Computed values

formula, space group, theory, electron effective mass [m_e]
CaLaAsSe, R3m, r2SCAN+SOC, 0.36
CdSnPAs, I212121, r2SCAN, 0.03
chalcostibite copper antimony disulphide, Pnma, PBEsol, 0.73
MgAgInSeS2, Cm, SCAN, 0.17